{"compound": "Al2TiMo", "space_group": "P4/mmm, No. 123", "method": "SevenNet-l3i5 (machine-learned potential)", "E_form [eV per atom]": -0.32}
{"compound": "Pb2C", "space_group": "I-4m2, No. 119", "method": "MACE-MPA-0 (machine-learned potential)", "E_form [eV per atom]": 1.01}
{"compound": "CuAuTa", "space_group": "P-6m2, No. 187", "method": "GGA-PBEsol", "E_form [eV per atom]": -0.07}
{"compound": "W3Ge", "space_group": "Pm-3n, No. 223", "method": "AM05", "remark": "doubtful: it includes the strain energy of another functional's geometry", "E_form [eV per atom]": 0.09}